Calculated properties

BGaP₂ in P3m1, No. 156, -1% uniaxial strain along [1-100]
functional: HSE
calculated smallest direct gap: 1.816 eV

CdLi₂Se₄Si in I4̄, No. 82
functional: r2SCAN50
calculated smallest direct gap: 5.945 eV